[DFT-PBEsol] L12 Co3Pt, -0.8% biaxial strain in the (110) plane: mean in-plane stress, positive in tension = -3.980 GPa
[BEEF-vdW] BS in P6_3mc, #186: density of states within about 0.2 eV of the Fermi level = 0.337 states/eV per atom, energy relative to the R-3m structure = 955.6 meV/atom